crystal & space group & system & theory & KE(defect P)/KE(mode) & fraction of the mode's kinetic energy on a Mn atom 2.14 Å from the defect's P atom & angle of the mode eigenvector to the crystallographic c axis at the defect's phosphorus atom [deg] \\
\hline
wurtzite GaN & P63mc & Mn on Ga's site next to P on N's site, charge +2, C3v symmetry, local vibrational mode: the highest of 2, mainly a stretch of Mn-P, in a phonon gap & DFT-r2SCAN & 0.66 & 0.26 & 1 \\